{"formula": "YPdP", "sg": "P63/mmc", "xc": "vdW-DF2", "softest optical mode frequency at q = 0 (negative if unstable) [cm^-1]": -39.23}
{"formula": "GaAl3AsSb3", "sg": "Amm2", "case": "at 4 GPa", "xc": "PBE0", "volume [A^3/atom]": 26.0}
{"formula": "SrAl₂Y", "sg": "#225", "xc": "PET-OMat-S (machine-learned potential)", "modulus of rigidity (Hill average) [GPa]": 23.45, "Young's modulus (Voigt–Reuss–Hill average) [GPa]": 59.66, "elastic constant C11 [GPa]": 53.53, "elastic constant C12 [GPa]": 38.63, "elastic constant C44 [GPa]": 48.02, "Voigt-Reuss-Hill Poisson ratio ν_VRH": 0.272}
{"formula": "BeCdSe2", "sg": "Pna21", "xc": "DFT (r2SCAN)", "directional harmonic mean hole mass ⟨1/mh*⟩⁻¹ [m_0]": 0.423, "highest Γ-point phonon frequency of the simulation cell [cm^-1]": 500.1}